Computed values

Calculations on WTiV2O8 (P2/m) with DFT (PBE) yield a minimum first-shell coordination distance d_min of V of 1.904 angstrom and a maximum distance from V to its first-shell neighbors of 2.030 angstrom. Calculations on TiV2NbO8 (Pm) with DFT (PBEsol) yield a minimum first-shell coordination distance d_min of V of 1.752 angstrom and a maximum distance from V to its first-shell neighbors of 1.986 angstrom.